PET-OMat-S (machine-learned potential) gives intermetallic RhCo₃ (P-6m2, No. 187) (at p = 20 GPa) a volume per atom of 10.6 Å³/atom.
PET-OMat-S+D3(BJ) (machine-learned potential) predicts that Al₃V₃N₈ (aluminum vanadium nitride) (Pm, No. 6) has a volume per atom of 11.7 Å³/atom.
DFT-PBE predicts that Co₂OS (P-6m2, No. 187) (at p = 10 GPa) has a volume per atom of 10.0 Å³/atom.
DFT-r2SCAN gives Sr₂Ti₂Sb₂OF₂ (I4/mmm, No. 139) a volume per atom of 19.7 Å³/atom.
SevenNet-0 (machine-learned potential) predicts that Li2TaNbO6 (R-3) (-2.4% uniaxial strain along [0001]) has a volume per atom of 10.9 Å³/atom.
MACE-MPA-0 (machine-learned potential) predicts that ordered ZnS₀.₆Se₀.₄ (Imm2, No. 44) has a volume per atom of 19.0 Å³/atom.
rev-vdW-DF2 predicts that ordered Sn₀.₅Ge₀.₅O (Cmc2₁, No. 36) (at p = 3 GPa) has a volume per atom of 15.2 Å³/atom.
PBE+D3(BJ) predicts that MoSTe (P6₃mc, No. 186) has a volume per atom of 20.3 Å³/atom.
DFT-PBEsol gives W2C (Pbcn) (+1.6% uniaxial strain along [001]) a volume per atom of 12.4 Å³/atom.
DFT-r2SCAN predicts that Hf₃GeO₈ (Cmmm, No. 65) (at p = 6 GPa) has a volume per atom of 10.0 Å³/atom.
DFT-PBEsol predicts that TiTaAlC (titanium tantalum aluminum carbide) (P-3m1, No. 164) has a volume per atom of 13.9 Å³/atom.
MACE-MPA-0 (machine-learned potential) gives LaRu₃As₂ (lanthanum ruthenium arsenide) (P6/mmm, No. 191) (+1.6% (0001) biaxial strain) a volume per atom of 18.2 Å³/atom.